wurtzite gallium nitride in #186, germanium on the gallium site (Ge(Ga)), most stable configuration of each charge state; HSE06 (remark: not checked against measurements); relaxation volume in charge state +1 with the Fermi level at the valence band maximum -0.8 Å3; charge-state +1 relaxation volume, Fermi level pinned to the conduction band edge 5.3 Å3; gradient of formation energy against tensile biaxial strain, (001) plane, charge +1, p-type limit (E_F at VBM) -8 meV/%; formation energy strain slope, uniaxial tension ∥ [100], q = +1, E_F − E_VBM = 0 -3 meV/%